{"formula": "bare Rh(111)", "case": "surface Rh atom (bonded to 9 Rh, and to Al of the adsorbate; level with the adsorbate-free surface's top heavy atom) beside intact adsorbed AlMeCl2, coverage 1.01 per nm²", "xc": "RPBE ΔSCF on r2SCAN+rVV10 geometries", "remark": "its lab check passed, but had no case like this", "rhodium 3d5/2 electron binding energy below the Fermi level after calibration against a single experimental peak [eV]": 306.80, "rhodium 3d5/2 core-electron binding energy shift (ΔCEBE) from the same level in the substrate [eV]": -0.42}